NbTa2Mo (Fm-3m) by rSCAN => formation energy from the elements -0.1 eV/atom
ZrTi2Ru3 (P4/mmm) by r²SCAN => formation energy from the elements -0.8 eV/atom
Cd2SiO4 (C2/m) by HSE06 => formation energy from the elements -1.6 eV/atom
Ag2Pd3Zn (P4/mmm) by LDA => formation energy from the elements -0.3 eV/atom
Cd2Zn2SeS3 (C2) by LDA => formation energy from the elements -0.7 eV/atom
BaAg2Zn (R-3m) by rev-vdW-DF2 => formation energy from the elements -0.2 eV/atom
RbBiIn2Cl6 (R3) by WC (remark: doubtful: it includes the strain energy of another functional's geometry) => formation energy from the elements -1.1 eV/atom
NbMnRuIr (F-43m) by PBEsol => formation energy from the elements -0.2 eV/atom
CdCo3O4 (P-4m2) by r²SCAN (remark: not the ground state) => formation energy from the elements -1.1 eV/atom
LiIrO2 (P-3m1) by r2SCAN+D3(BJ)-ATM => formation energy from the elements -1.1 eV/atom
Pt3ZnO6 (Cmmm) by r2SCAN+rVV10 (remark: doubtful: it includes the strain energy of another functional's geometry) => formation energy from the elements -0.9 eV/atom
Ca3Sc4O9 (R-3) by r2SCAN+rVV10 => formation energy from the elements -3.6 eV/atom